otherwise bare GaSb(110), reaction PH3(g) + CH3* → PH2* + CH4(g) (exchange with a surface group; the molecule's H atom bonds to the surface group's C atom, and the rest of the molecule stays on the surface) at a surface Ga atom, next to an H-covered Sb atom, in-plane cell area 1.58 nm²; r2SCAN+rVV10; Bader charge of the reacting Ga atom at the transition state: 0.58 e; Bader charge of the reacting C atom at the transition state: -0.45 e; Bader charge of the reacting P atom at the transition state: 0.80 e; Bader charge of the reacting H atom at the transition state: 0.21 e
β-Ga₂O₃(010) slab with a fluorinated surface holding 11.6 F per nm², ligand transfer F* + PCl3 → Cl* + PFCl2, which hands Cl to a top Ga atom (originally bonded to 3 F and 2 O), periodic surface cell, 1.37 nm² in area; r2SCAN+rVV10 (remark: the surface is metastable, as it has a lower form); Bader charge of the reacting Ga atom at the transition state: 2.00 e; Bader charge of the reacting F atom at the transition state: -0.70 e; Bader charge of the reacting P atom at the transition state: 1.65 e; Bader charge of the reacting Cl atom at the transition state: -0.45 e
GaN(0001) with three F for every four top Ga atoms, ligand transfer F* + AlCl(CH3)2 → CH3* + AlFCl(CH3), which hands CH3 to a top Ga atom (originally bonded to 3 N and 3 F), periodic surface cell, 1.40 nm² in area; r2SCAN+rVV10 (remark: the polar slab has an unscreened field); Bader charge of the reacting Ga atom at the transition state: 1.57 e; Bader charge of the reacting F atom at the transition state: -0.76 e; Bader charge of the reacting Al atom at the transition state: 2.45 e; Bader charge of the reacting C atom at the transition state: -0.54 e